Computed values

We ran PBEsol on aluminum niobate in P2₁2₁2, orthorhombic and found that its E_form is -2.82 eV per atom.
When double perovskite Ba₂LuSbO₆ is calculated with SCAN+rVV10, the E_form is -3.07 eV per atom.
We ran r2SCAN on CsCaIrH₆ in F4̄3m, cubic and found that its E_form is -0.45 eV per atom.
We ran PBEsol on Ca₂YAgSe₄ in P2/m, monoclinic and found that its E_form is -1.58 eV per atom.
We ran RPA@PBEsol on MnRuP₄ in P2/m, monoclinic (remark: doubtful: it includes the strain energy of another functional's geometry) and found that its E_form is -0.53 eV per atom.
We ran WC on Rb₂LiBi in Cmcm, orthorhombic and found that its E_form is -0.43 eV per atom.
When iron diboride in R3̄m, rhombohedral is calculated with r2SCAN, the E_form is 0.00 eV per atom.
When ZnP2 (phase not stated) is measured, the formation enthalpy is -101.7 kJ/mol (298 K). We ran BEEF-vdW on zinc diphosphide in Pna2₁, orthorhombic and found that its E_form is -0.26 eV per atom.
We ran r2SCAN on Al₄BP₅ in R3m, rhombohedral and found that its E_form is -0.52 eV per atom.
When Ga₂AlB₂As₅ in R3m, rhombohedral is calculated with LDA (remark: doubtful: it includes the strain energy of another functional's geometry), the E_form is -0.04 eV per atom.
We ran MACE-MPA-0 (machine-learned potential) on KNaMg₂As₂ in P4mm, tetragonal and found that its E_form is -0.65 eV per atom.
We ran r2SCAN+D3(BJ) on Bi₂O₂BrI in P4mm, tetragonal and found that its E_form is -1.30 eV per atom.
When ZrCuGaAl in Pmmm, orthorhombic is calculated with PBEsol, the E_form is -0.47 eV per atom.
We ran N12 on Na2Be2PAs in P-6m2 and found that its E_form is -0.29 eV per atom.
When HfIrCu in Cmcm, orthorhombic is calculated with r2SCAN, the E_form is -0.67 eV per atom.
We ran HSE06 on MoV in Pm3̄m, cubic and found that its E_form is -0.15 eV per atom.